At the DFT-r2SCAN level, the YGe3(131) surface (space group Cmcm, #63) (terminated by 2 Ge, with Ge beneath) shows a work function Φ of 3.9 eV.